| crystal | symmetry | system | functional | result |
|---|---|---|---|---|
| cubic Ta7W | Im-3m | under biaxial strain of +3% in the (001) plane | PBE | mean density of states in a window of roughly ±0.2 eV centred on E_F 1.228 states/eV per atom; E(ε) − E(0) 20.77 meV/atom; average in-plane normal stress (+ tensile, − compressive) 6.073 GPa |
| layered perovskite Sr2MoO4 | I4/mmm | at 3 GPa | PBE | mean density of states in a window of roughly ±0.2 eV centred on E_F 0.344 states/eV per atom |
| rhombohedral Ni2STe | R3m | - | r²SCAN+rVV10 | mean density of states in a window of roughly ±0.2 eV centred on E_F 0.544 states/eV per atom; avg. Fermi velocity v_F 5.434 10⁵ m/s |
| orthorhombic WTiO4 | Cmmm | under uniaxial strain of -3% in the [100] direction, other dimensions fixed | PBEsol | mean density of states in a window of roughly ±0.2 eV centred on E_F 0.580 states/eV per atom |
| orthorhombic Ta2WC3 | Immm | - | RPBE | mean density of states in a window of roughly ±0.2 eV centred on E_F 0.369 states/eV per atom |
| NbSSe | - | sheet, +3% biaxial strain in its plane | GFN1-xTB (tight binding) | mean density of states in a window of roughly ±0.2 eV centred on E_F 1.579 states/eV per atom; E(ε) − E(0) 12.62 meV/atom; mean in-plane 2D stress (positive = tensile) 1.958 N/m |
| D019 Fe3Sn | - | without spin polarization | PBE | mean density of states in a window of roughly ±0.2 eV centred on E_F 3.106 states/eV per atom; total energy with respect to the ferromagnetically initialised solution 464.4 meV per Fe atom |
| hexagonal Sc2PdO3S | P-6m2 | - | LDA+U | mean density of states in a window of roughly ±0.2 eV centred on E_F 0.484 states/eV per atom |
| orthorhombic ScTaB4 | Pmmm | - | optB88-vdW | mean density of states in a window of roughly ±0.2 eV centred on E_F 0.113 states/eV per atom |
| fluorite-type CoSi2 | Fm-3m | under biaxial strain of -3% in the (001) plane | WC | mean density of states in a window of roughly ±0.2 eV centred on E_F 0.342 states/eV per atom; avg. Fermi velocity v_F 7.304 10⁵ m/s |
| trigonal Hf2SeTe3 | P3m1 | - | optB88-vdW | mean density of states in a window of roughly ±0.2 eV centred on E_F 0.224 states/eV per atom |
| monoclinic Sn2Ge2Se3Te3 | Cm | lattice fixed to that of Pb2Ge2Se3Te3 | LDA | mean density of states in a window of roughly ±0.2 eV centred on E_F 0.446 states/eV per atom |